## tetragonal In$_4$PAs$_2$Sb (I$\bar{4}$2m), (100) surface plane, 9.2 Å thin film
DFT-HSE06 results
calculated band gap: 0.00 eV

## monoclinic Be$_2$Zn$_3$SSe$_4$ (Cm)
DFT-HSE06 results
calculated widest band gap in the vicinity of the Fermi level: 3.304 eV
calculated electronic gap between occupied and empty levels: 3.304 eV